Relaxed structures from a DFT study of interstitial H at the Ga core of the perfect 60° dislocation in GaAs (F-43m)

They can include metastable forms and reference structures, such as a clean host or a free molecule. Learned potentials proposed many of the starting structures, and made any amorphous part.

The defect in the dipole's cell (As288Ga288H, charge +1), relaxed in r2SCAN:
577
Lattice="18.9511 -19.7375 -0.8986 22.6495 19.7375 0.508 0 0 16.0337" pbc="T T T"
As 23.01 -3.714 0.01
Ga 18.335 -2.88 -0.004
Ga 25.314 -2.88 0.006
Ga 23.179 -6.178 0.139
As 16.1 -3.753 0.085
As 20.649 -16.859 0.212
Ga 23.031 -16.026 0.208
As 23.192 -13.559 0.236
As 25.606 -10.279 0.23
Ga 20.93 -9.454 0.222
As 20.873 -6.994 0.162
As 27.954 -6.93 0.204
Ga 16.271 -6.192 0.223
As 30.332 -3.457 0.175
Ga 16.137 -16.028 0.272
As 16.28 -13.576 0.328
Ga 25.556 -12.77 0.251
Ga 18.587 -12.738 0.267
As 18.626 -10.284 0.267
Ga 27.952 -9.451 0.269
Ga 30.297 -6.017 0.267
Ga 14.077 -9.472 0.387
As 14.014 -7.053 0.391
Ga 11.644 -3.018 0.418
As 11.137 -0.643 0.385
As 11.791 -10.276 0.513
Ga 32.856 -2.776 0.502
Ga 9.474 -6.367 0.622
As 7.161 -7.047 0.727
As 9.47 -3.986 0.747
As 40.427 -0.436 0.667
As 33.493 -0.334 0.715
Ga 35.932 0.455 0.695
As 36.467 2.875 0.84
Ga 5.169 -2.856 0.878
Ga 1.202 0.444 1.05
Ga 32.21 4.005 0.98
Ga 34.46 7.061 0.961
As 5.709 -0.441 1.075
Ga 8.135 0.329 1.068
As 8.824 2.741 1.138
As 32.141 6.385 1.061
As 29.925 3.27 1.157
As 11.315 5.998 1.248
Ga 27.554 7.082 1.237
Ga 29.813 10.285 1.165
Ga 11.357 3.446 1.263
Ga 13.65 6.917 1.324
As 13.656 9.44 1.273
As 27.521 9.5 1.258
Ga 15.999 10.266 1.347
Ga 25.329 13.591 1.342
Ga 25.437 3.75 1.404
As 18.403 6.152 1.405
As 25.31 6.192 1.35
Ga 20.707 6.984 1.401
As 20.666 9.445 1.375
Ga 22.97 10.283 1.351
As 23.025 12.739 1.382
As 16.062 12.757 1.353
Ga 18.422 13.554 1.398
As 25.501 16.042 1.422
As 14.444 -0.545 1.541
As 16.251 2.833 1.459
As 23.208 2.861 1.498
Ga 18.551 3.686 1.487
As 18.619 16.02 1.46
Ga 20.996 16.864 1.468
As 21.359 -0.442 1.744
As 28.182 -0.438 1.719
Ga 16.672 0.385 1.664
Ga 23.61 0.424 1.723
Ga 29.993 1.02 1.767
As 19.519 -3.717 2.023
Ga 21.792 -2.882 1.983
As 26.599 -3.667 2.062
Ga 14.932 -2.929 2.071
Ga 28.963 -2.841 2.123
Ga 19.546 -16.019 2.224
Ga 22.044 -12.734 2.241
As 22.094 -10.269 2.229
Ga 24.425 -9.458 2.224
As 17.422 -7.012 2.227
As 24.387 -6.981 2.16
Ga 19.7 -6.171 2.159
Ga 26.714 -6.152 2.186
As 17.207 -16.88 2.263
As 19.714 -13.562 2.264
Ga 15.193 -12.721 2.348
As 29.117 -10.324 2.293
Ga 17.489 -9.457 2.277
As 31.474 -6.896 2.306
As 15.203 -10.29 2.377
Ga 12.872 -6.261 2.413
As 12.749 -3.85 2.401
Ga 10.643 -9.514 2.541
Ga 33.851 -6.135 2.454
As 34.016 -3.645 2.506
As 10.614 -7.118 2.6
Ga 36.455 -2.865 2.571
As 36.971 -0.432 2.693
Ga 39.361 0.426 2.68
Ga 6.072 -6.205 2.756
Ga 8.459 -3.095 2.793
Ga 32.877 0.773 2.794
As 6.156 -3.775 2.857
H 31.128 0.566 2.867
Ga 35.493 3.805 2.869
As 35.547 6.223 2.947
As 2.271 -0.415 3.048
As 33.173 3.143 2.995
As 9.047 -0.728 3.095
Ga 4.651 0.436 3.077
As 5.208 2.863 3.108
Ga 7.656 3.617 3.137
Ga 30.999 7.127 3.095
As 30.966 9.525 3.147
Ga 28.734 3.939 3.232
As 7.761 6.109 3.161
As 28.714 6.338 3.233
Ga 10.14 6.883 3.232
As 12.667 2.703 3.306
As 24.11 9.459 3.347
Ga 12.486 10.307 3.257
Ga 26.39 10.311 3.279
As 26.423 12.745 3.329
Ga 13.145 0.232 3.423
As 26.589 2.914 3.416
Ga 14.986 3.633 3.42
As 14.877 6.12 3.352
As 21.879 6.161 3.409
Ga 17.203 6.964 3.395
Ga 24.155 7.011 3.361
As 17.177 9.443 3.36
Ga 19.505 10.263 3.38
As 19.569 12.729 3.399
Ga 21.898 13.565 3.396
Ga 24.431 16.891 3.442
As 19.764 2.858 3.516
Ga 22.034 3.706 3.488
As 22.095 16.023 3.462
As 17.896 -0.447 3.716
Ga 20.153 0.411 3.707
Ga 27.039 0.504 3.725
As 24.822 -0.436 3.768
As 23.014 -3.71 4.018
Ga 18.335 -2.88 4.005
Ga 25.318 -2.875 4.024
Ga 23.181 -6.174 4.149
As 16.1 -3.754 4.093
As 20.65 -16.859 4.22
Ga 23.031 -16.026 4.216
As 23.192 -13.559 4.245
As 25.607 -10.278 4.239
Ga 20.931 -9.452 4.231
As 20.875 -6.992 4.171
As 27.955 -6.928 4.215
Ga 16.27 -6.193 4.232
As 30.336 -3.452 4.206
Ga 16.138 -16.028 4.281
As 16.282 -13.576 4.338
Ga 25.556 -12.77 4.26
Ga 18.588 -12.737 4.276
As 18.627 -10.283 4.276
Ga 27.953 -9.45 4.278
Ga 30.298 -6.014 4.283
Ga 14.074 -9.475 4.396
As 14.013 -7.055 4.4
Ga 11.644 -3.017 4.426
As 11.137 -0.642 4.393
As 11.788 -10.282 4.522
Ga 32.874 -2.764 4.502
Ga 9.474 -6.366 4.631
As 7.161 -7.045 4.735
As 40.429 -0.436 4.676
Ga 35.958 0.449 4.728
As 9.47 -3.985 4.755
As 33.538 -0.343 4.799
Ga 5.168 -2.856 4.886
As 36.472 2.874 4.855
Ga 34.453 7.053 4.975
As 5.708 -0.44 5.083
Ga 8.134 0.329 5.077
Ga 1.202 0.444 5.058
As 8.824 2.741 5.147
Ga 32.126 3.99 5.058
As 32.136 6.373 5.074
As 29.905 3.11 5.174
Ga 29.813 10.287 5.175
Ga 11.357 3.446 5.272
As 11.315 5.998 5.257
Ga 13.65 6.917 5.333
Ga 27.553 7.092 5.26
As 13.656 9.44 5.283
As 27.519 9.507 5.269
Ga 25.437 3.747 5.423
As 18.403 6.152 5.413
As 25.311 6.191 5.359
Ga 20.707 6.984 5.41
As 20.667 9.445 5.384
Ga 15.999 10.267 5.356
Ga 22.97 10.284 5.36
As 23.025 12.739 5.39
As 16.062 12.757 5.364
Ga 18.422 13.554 5.406
Ga 25.329 13.591 5.35
As 25.5 16.042 5.43
As 14.444 -0.545 5.55
As 16.251 2.833 5.467
As 23.206 2.861 5.507
Ga 18.551 3.686 5.495
As 18.62 16.02 5.469
Ga 20.997 16.865 5.477
Ga 16.672 0.385 5.672
Ga 23.615 0.422 5.732
As 21.362 -0.442 5.75
As 28.278 -0.359 5.772
As 19.519 -3.717 6.031
Ga 21.793 -2.882 5.992
As 26.601 -3.66 6.071
Ga 14.932 -2.929 6.079
Ga 28.943 -2.779 6.133
Ga 30.262 0.905 6.105
Ga 19.546 -16.019 6.233
As 22.095 -10.268 6.238
Ga 24.425 -9.456 6.233
As 17.422 -7.012 6.236
As 24.389 -6.979 6.169
Ga 19.7 -6.171 6.167
Ga 26.715 -6.143 6.195
As 17.208 -16.88 6.272
As 19.715 -13.562 6.273
Ga 22.045 -12.734 6.25
As 29.118 -10.324 6.302
Ga 17.488 -9.457 6.285
As 31.475 -6.895 6.318
Ga 15.189 -12.723 6.357
As 15.203 -10.291 6.385
Ga 12.872 -6.262 6.422
As 12.749 -3.85 6.409
Ga 33.851 -6.13 6.464
As 34.012 -3.641 6.52
Ga 10.641 -9.515 6.55
As 10.614 -7.119 6.608
Ga 36.453 -2.868 6.582
As 36.99 -0.439 6.717
Ga 39.37 0.424 6.694
Ga 6.072 -6.204 6.764
Ga 8.459 -3.094 6.802
Ga 32.568 0.746 6.82
As 6.156 -3.775 6.865
Ga 35.476 3.8 6.879
As 33.184 3.093 7.004
As 35.545 6.218 6.956
As 9.047 -0.728 7.103
As 2.27 -0.414 7.057
Ga 4.65 0.436 7.086
As 5.207 2.863 7.117
Ga 7.656 3.618 7.146
Ga 30.994 7.127 7.104
Ga 28.754 3.918 7.186
As 7.761 6.109 7.17
As 28.716 6.322 7.239
Ga 10.14 6.884 7.241
As 30.965 9.525 7.157
As 12.667 2.703 7.314
Ga 12.486 10.309 7.266
Ga 26.389 10.314 7.29
As 26.422 12.747 7.338
Ga 13.144 0.232 7.431
As 26.595 2.917 7.428
Ga 14.987 3.634 7.428
As 14.877 6.12 7.361
As 21.879 6.162 7.418
Ga 17.203 6.965 7.404
Ga 24.155 7.011 7.368
As 17.177 9.443 7.369
As 24.11 9.459 7.356
Ga 19.505 10.264 7.388
As 19.568 12.73 7.408
Ga 21.898 13.565 7.404
As 19.763 2.858 7.524
Ga 22.033 3.706 7.497
As 22.094 16.024 7.471
Ga 24.431 16.891 7.45
As 17.897 -0.447 7.723
Ga 20.155 0.411 7.713
Ga 27.033 0.5 7.72
As 24.817 -0.434 7.778
As 23.013 -3.71 8.026
Ga 18.335 -2.88 8.013
Ga 25.316 -2.871 8.029
As 16.1 -3.754 8.101
As 20.65 -16.859 8.229
Ga 23.031 -16.026 8.225
As 25.608 -10.277 8.247
Ga 20.93 -9.453 8.239
As 20.875 -6.992 8.179
As 27.956 -6.925 8.222
Ga 16.269 -6.193 8.24
Ga 23.18 -6.174 8.157
As 30.334 -3.439 8.204
Ga 16.133 -16.031 8.289
As 16.281 -13.578 8.346
As 23.192 -13.559 8.254
Ga 25.556 -12.769 8.268
Ga 18.586 -12.738 8.284
As 18.626 -10.284 8.284
Ga 27.953 -9.446 8.287
Ga 30.296 -6 8.288
Ga 14.072 -9.476 8.404
As 14.013 -7.055 8.408
Ga 11.644 -3.017 8.435
As 11.137 -0.643 8.401
As 11.787 -10.284 8.53
Ga 32.869 -2.741 8.515
Ga 9.474 -6.367 8.64
As 7.16 -7.045 8.744
As 40.431 -0.437 8.691
Ga 35.918 0.45 8.72
As 9.469 -3.985 8.763
As 33.506 -0.32 8.765
Ga 5.168 -2.856 8.895
As 36.469 2.87 8.86
Ga 32.138 3.98 9.034
Ga 34.448 7.051 8.981
As 5.708 -0.44 9.092
Ga 8.135 0.33 9.085
Ga 1.203 0.443 9.07
As 32.133 6.365 9.08
As 8.824 2.742 9.155
As 29.904 3.114 9.162
Ga 29.812 10.287 9.183
Ga 11.358 3.446 9.28
As 11.315 5.998 9.266
Ga 13.65 6.918 9.341
Ga 27.556 7.085 9.259
As 13.656 9.44 9.291
As 27.52 9.502 9.276
Ga 25.436 3.749 9.423
As 18.403 6.152 9.421
As 25.311 6.192 9.367
Ga 20.706 6.984 9.417
As 20.666 9.445 9.392
Ga 15.999 10.268 9.365
Ga 22.969 10.284 9.368
As 23.024 12.74 9.399
As 16.061 12.759 9.373
Ga 18.421 13.555 9.416
Ga 25.328 13.593 9.359
As 25.5 16.043 9.439
As 16.251 2.833 9.475
As 23.206 2.862 9.515
Ga 18.551 3.687 9.503
As 18.618 16.02 9.481
Ga 20.995 16.864 9.487
As 14.444 -0.546 9.557
Ga 16.671 0.385 9.679
Ga 23.611 0.423 9.737
As 21.358 -0.442 9.759
As 28.271 -0.359 9.771
As 19.518 -3.718 10.039
Ga 21.791 -2.882 9.999
As 26.6 -3.66 10.076
Ga 14.932 -2.929 10.087
Ga 28.942 -2.775 10.132
Ga 30.263 0.903 10.077
Ga 19.545 -16.02 10.241
As 22.095 -10.269 10.246
Ga 24.424 -9.456 10.241
As 17.422 -7.013 10.244
As 24.388 -6.979 10.177
Ga 19.699 -6.172 10.175
Ga 26.713 -6.142 10.201
As 17.206 -16.882 10.279
As 19.714 -13.563 10.281
Ga 22.044 -12.734 10.258
As 29.118 -10.322 10.309
Ga 17.487 -9.458 10.293
As 31.474 -6.891 10.323
Ga 15.187 -12.724 10.364
As 15.202 -10.292 10.393
Ga 12.871 -6.262 10.43
As 12.749 -3.85 10.417
Ga 33.849 -6.124 10.472
As 34.009 -3.636 10.526
Ga 10.64 -9.516 10.557
As 10.614 -7.119 10.616
Ga 36.446 -2.862 10.591
As 36.965 -0.431 10.714
Ga 39.353 0.424 10.701
Ga 6.072 -6.204 10.773
Ga 8.459 -3.094 10.81
Ga 32.562 0.734 10.807
As 6.156 -3.775 10.874
Ga 35.469 3.796 10.881
As 33.177 3.086 10.999
As 35.544 6.215 10.962
As 9.048 -0.728 11.111
As 2.272 -0.415 11.067
Ga 4.652 0.436 11.095
As 5.208 2.863 11.125
Ga 30.994 7.125 11.104
Ga 7.656 3.618 11.154
Ga 28.752 3.912 11.175
As 7.761 6.11 11.178
As 28.717 6.317 11.243
Ga 10.14 6.885 11.249
As 30.965 9.523 11.164
As 12.668 2.702 11.322
Ga 12.486 10.313 11.274
Ga 26.389 10.312 11.295
As 26.423 12.746 11.346
Ga 13.145 0.232 11.44
As 26.593 2.917 11.43
Ga 14.987 3.633 11.436
As 14.878 6.119 11.369
As 21.879 6.162 11.426
Ga 17.203 6.965 11.412
Ga 24.155 7.012 11.374
As 17.177 9.443 11.378
As 24.11 9.46 11.364
Ga 19.505 10.264 11.397
As 19.569 12.73 11.417
Ga 21.898 13.565 11.413
As 19.762 2.858 11.532
Ga 22.033 3.707 11.503
As 22.094 16.023 11.481
Ga 24.431 16.891 11.46
As 17.893 -0.448 11.73
Ga 20.149 0.411 11.719
Ga 27.03 0.5 11.713
As 24.815 -0.435 11.783
As 23.012 -3.711 12.033
Ga 18.334 -2.88 12.021
Ga 25.313 -2.872 12.032
As 16.099 -3.754 12.11
As 20.649 -16.859 12.238
Ga 23.03 -16.026 12.233
Ga 20.93 -9.453 12.247
As 20.874 -6.993 12.187
As 27.955 -6.926 12.229
Ga 16.269 -6.193 12.248
Ga 23.18 -6.175 12.165
As 30.33 -3.442 12.208
Ga 16.134 -16.03 12.295
As 23.192 -13.559 12.262
Ga 25.556 -12.769 12.277
Ga 18.586 -12.738 12.292
As 18.626 -10.284 12.292
As 25.607 -10.278 12.255
Ga 27.953 -9.447 12.294
Ga 30.295 -6.002 12.295
As 16.28 -13.578 12.353
Ga 14.072 -9.476 12.412
As 14.013 -7.056 12.416
Ga 11.644 -3.017 12.443
As 11.137 -0.642 12.409
As 11.787 -10.283 12.537
Ga 32.861 -2.744 12.522
Ga 9.474 -6.367 12.647
As 40.426 -0.436 12.694
Ga 35.907 0.451 12.727
As 7.161 -7.046 12.752
As 9.47 -3.986 12.772
As 33.485 -0.318 12.773
Ga 5.168 -2.856 12.903
As 36.469 2.87 12.863
Ga 32.14 3.984 13.022
Ga 34.45 7.051 12.985
As 5.709 -0.441 13.101
Ga 8.135 0.329 13.093
Ga 1.2 0.444 13.076
As 32.134 6.367 13.084
As 8.824 2.741 13.164
As 29.907 3.113 13.156
Ga 29.813 10.286 13.19
Ga 11.357 3.446 13.288
As 11.315 5.998 13.274
Ga 13.65 6.918 13.349
Ga 27.555 7.086 13.259
As 13.656 9.44 13.298
As 27.52 9.503 13.283
Ga 25.438 3.75 13.426
As 18.403 6.152 13.43
As 25.31 6.193 13.375
Ga 20.707 6.984 13.426
As 20.666 9.445 13.401
Ga 15.999 10.269 13.373
Ga 22.97 10.283 13.376
As 23.025 12.739 13.407
As 16.061 12.759 13.379
Ga 18.421 13.556 13.424
Ga 25.329 13.591 13.368
As 25.501 16.042 13.448
As 16.251 2.833 13.484
As 23.207 2.863 13.523
Ga 18.551 3.686 13.512
As 18.616 16.021 13.487
Ga 20.993 16.865 13.495
As 14.444 -0.545 13.567
Ga 16.672 0.385 13.689
Ga 23.598 0.423 13.734
As 21.349 -0.444 13.764
As 28.263 -0.367 13.767
As 19.517 -3.718 14.048
Ga 21.791 -2.883 14.006
As 26.597 -3.663 14.082
Ga 14.932 -2.929 14.096
Ga 28.937 -2.783 14.134
Ga 30.244 0.906 14.075
Ga 19.544 -16.02 14.25
Ga 24.424 -9.458 14.249
As 24.387 -6.981 14.185
Ga 19.699 -6.172 14.183
Ga 26.713 -6.146 14.209
As 17.204 -16.881 14.287
As 19.713 -13.563 14.289
Ga 22.044 -12.735 14.267
As 22.094 -10.269 14.254
As 29.118 -10.324 14.317
Ga 17.487 -9.458 14.301
As 17.422 -7.013 14.252
As 31.475 -6.896 14.327
Ga 15.189 -12.723 14.371
As 15.202 -10.291 14.401
Ga 12.872 -6.262 14.438
As 12.749 -3.85 14.426
Ga 33.85 -6.128 14.479
As 34.007 -3.638 14.532
Ga 10.641 -9.515 14.564
As 10.614 -7.119 14.624
Ga 36.447 -2.866 14.599
As 36.967 -0.434 14.715
Ga 39.357 0.425 14.707
Ga 6.072 -6.205 14.781
Ga 8.46 -3.095 14.818
Ga 32.544 0.748 14.81
As 6.157 -3.775 14.882
Ga 35.483 3.799 14.884
As 33.186 3.088 14.987
As 35.544 6.218 14.968
As 9.048 -0.728 15.12
As 2.271 -0.415 15.074
Ga 4.651 0.436 15.103
As 5.208 2.863 15.133
Ga 30.997 7.125 15.108
Ga 7.656 3.618 15.162
Ga 28.743 3.92 15.154
As 7.761 6.109 15.186
As 28.715 6.323 15.247
As 30.965 9.523 15.172
As 12.667 2.702 15.331
Ga 10.14 6.883 15.257
Ga 12.486 10.308 15.281
Ga 26.39 10.31 15.304
Ga 13.145 0.232 15.449
As 26.594 2.915 15.44
Ga 14.986 3.633 15.445
As 14.877 6.12 15.377
As 21.879 6.162 15.435
Ga 17.203 6.965 15.42
Ga 24.155 7.012 15.382
As 17.177 9.443 15.385
As 24.11 9.459 15.373
Ga 19.505 10.264 15.405
As 19.569 12.73 15.424
As 26.423 12.744 15.355
Ga 21.898 13.565 15.421
As 19.763 2.858 15.541
Ga 22.033 3.707 15.511
As 22.095 16.023 15.488
Ga 24.431 16.891 15.467
As 17.896 -0.447 15.741
Ga 20.153 0.412 15.731
Ga 26.987 0.492 15.685
As 24.786 -0.446 15.782
